RPBE gives oxygen diffusion along the CSL heterointerface of Ir(111) and β-phase Si$_{3}$N$_{4}$(0001) (25:3 heterointerface supercell, azimuthal angle 30°, misfit strain of 3.2% and 3.2% accommodated in Si$_{3}$N$_{4}$) (remark: the same calculation in r2SCAN missed its lab check; an idealized interface; metastable, as the host can rebuild around the defect; some host atoms leave their sites in the lowest form) an energy of the interstitial O above the most stable state of O there of 0.14 eV.
r2SCAN gives O diffusion along the coincidence interface of Rh(111) with Al-terminated α-Al$_{2}$O$_{3}$(0001) (3:1 heterointerface supercell, azimuthal angle 30°, misfit strain of -2.2% and -2.2% accommodated in Al$_{2}$O$_{3}$) (remark: this method missed its lab check; an idealized interface; some host atoms leave their sites in the lowest form; the cell's two interfaces act on each other across the thin layer) an energy of the interstitial O above the most stable state of O there of 0.00 eV.